Simulation summary

Within SevenNet-0+D3(BJ) (machine-learned potential), C10H8ClNO2S (P-1) is found to have an enthalpy of formation of -0.15 eV atom⁻¹. ordered Ta0.5Nb0.5Sn2 (I422) was studied in HSE, where its min. optical phonon freq. at Γ (imag. as negative) equals 84.89 cm-1. LaOsSbO6 (P312) was studied in GGA-PBEsol (remark: doubtful), where its average distance from the Os site to its 6 nearest neighbors equals 1.992 Å. Within AM05, ScTi3Bi2P2 (P-3m1) (P3m1 chemical order, 2% hetero-pairs) (remark: doubtful: it includes the strain energy of another functional's geometry) is found to have a ΔE relative to the P3m1 ordered structure (24% unlike pairs) of -8.660 meV/atom.